Simulation summary

Formula & Space group & System & Functional & Electronic DOS in a window of about ±0.2 eV centered on the Fermi energy [states/eV per atom] \\
\hline
orthorhombic GeSiV & Fdd2, orthorhombic & uniaxial strain ε = -0.75% along [100] & LDA (VWN) & 0.577 \\